Simulation summary

According to optB88-vdW, Ge<sub>3</sub>SiC (Cm, monoclinic) (remark: doubtful: it includes the strain energy of another functional's geometry) has an energy of formation of 0.4 eV/atom.

At the r²SCAN level, ordered PbSn<sub>2</sub>Cd<sub>0.5</sub>Hg<sub>0.5</sub>Te<sub>4</sub> (Fmmm, orthorhombic) shows an energy of formation of -0.3 eV/atom.

According to GGA-PBEsol, KGeVCl<sub>6</sub> (P312, trigonal) has an energy of formation of -1.3 eV/atom.

At the MS1 level, SrBiVO<sub>5</sub> (P-1, triclinic) (remark: doubtful: it includes the strain energy of another functional's geometry) shows an energy of formation of -2.4 eV/atom.

According to HSE, Ru<sub>4</sub>AuAl<sub>5</sub> (P4/mmm, tetragonal) (remark: doubtful: it includes the strain energy of another functional's geometry) has an energy of formation of -0.8 eV/atom.

According to MACE-MPA-0 (machine-learned potential), ordered Sn<sub>0.75</sub>Si<sub>0.25</sub>O<sub>2</sub> (C222, orthorhombic) has an energy of formation of -1.9 eV/atom.

At the GGA-PBEsol level, ZrNiGa (P-62m, hexagonal) shows an energy of formation of -0.7 eV/atom.

At the r2SCAN+D3(BJ) level, Zr<sub>6</sub>AlGa<sub>2</sub>N<sub>3</sub> (C2/m, monoclinic) shows an energy of formation of -1.2 eV/atom.

According to PET-OMat-S (machine-learned potential), SmCuSi (P6<sub>3</sub>/mmc, hexagonal) has an energy of formation of -0.6 eV/atom.

According to r²SCAN, V<sub>3</sub>Cr<sub>4</sub>W (Im-3m, cubic) has an energy of formation of 0.1 eV/atom.

According to GGA-PBEsol, La3GaSi (P21/m) has an energy of formation of -0.6 eV/atom.

According to r²SCAN, ordered In<sub>0.8</sub>Al<sub>0.1</sub>Ga<sub>0.1</sub>P<sub>0.6</sub>Sb<sub>0.4</sub> (C2, monoclinic) has an energy of formation of -0.3 eV/atom.

According to r²SCAN, ordered Rb<sub>0.5</sub>K<sub>0.5</sub>MnCl<sub>3</sub> (Cmmm, orthorhombic) has an energy of formation of -1.9 eV/atom.

At the r²SCAN level, ordered Ba<sub>2</sub>Sn<sub>0.5</sub>Ge<sub>0.5</sub>O<sub>4</sub> (Pm, monoclinic) shows an energy of formation of -2.6 eV/atom.

At the HSE06+D3(BJ) level, NbW<sub>2</sub>MoS<sub>8</sub> (Pm, monoclinic) (remark: doubtful: it includes the strain energy of another functional's geometry) shows an energy of formation of -1.1 eV/atom.

According to N12, V<sub>4</sub>Co<sub>5</sub> (I4/mmm, tetragonal) (remark: doubtful: it includes the strain energy of another functional's geometry) has an energy of formation of -0.1 eV/atom.